Calculated properties

1. (10-11) Mn2SnO6 surface (#162): r²SCAN+rVV10 VBM depth below vacuum (semi-local functional) 7.49 eV, electron affinity E_ea calculated with a semilocal XC functional 5.71 eV